compound  system  theory  remark  Em^[2-1-10] (Cu interstitial/interstitialcy) [eV]  Em^[01-10] (Cu interstitial/interstitialcy) [eV]
Cu diffusion along the coincidence interface of Ru(0001) with Si-terminated 3C-SiC(111)  near-coincidence 4:3 cell, rotated through 30°, SiC layer under 1.4% and 1.4% in-plane strain  PBEsol  the same calculation in r2SCAN missed its lab check; an idealized interface; metastable, as the host can rebuild around the defect  0.63  0.63